According to HLE17, AgBGeO₄ in I-4, #82 (remark: doubtful) has a mh* (harmonic average over directions) of 2.684 m_e. According to r2SCAN, TiTa₃V₂N₆ in R32, #155 has an electronic DOS in a window of about ±0.4 eV centered on the Fermi energy of 0.336 states/eV per atom. At the PET-MAD-S 1.6 (machine-learned potential) level, BaPdH6 in R-3m (on the lattice of SrPdH6) (remark: without LO-TO splitting) shows a highest Γ-point phonon frequency of 2156 cm^-1. At the MACE-MPA-0 (machine-learned potential) level, Zn₂GeSiAs₄ in I-4, #82 shows an average volume per atom of 23 A^3/atom.